formula	system	functional	remark	formation energy of the initial state from the neutral site and gas-phase H2S [eV]
an O vacancy near the interface of amorphous SiO2 on amorphous InGaZnO4 (model 2)	5.4 Å into the amorphous SiO2 from interface 1, total charge 0, reaction: Si-Si + H2S → Si-SH + H-Si	RPBE	one path at one site in one model; an end point may not be fully relaxed; the path dips below its start; not checked against measurements	1.03